| formula | case | theory | remark | bond length averaged over the stretching bonds [Å] |
|---|---|---|---|---|
| α-cristobalite SiO2(101) with 4.9 single silanols per nm² | band of the O-H stretch of OH bonded to Si (one mode per cell) at the reacting site after the step O-SiMe3* + AlCl3 → O-AlCl2* + SiMe3Cl (earlier: SiMe3(NMe2) binds at O-H and loses NMe2 as HNMe2), 1.6 nm² cell | PBEsol | the product may have lower forms | 0.975 |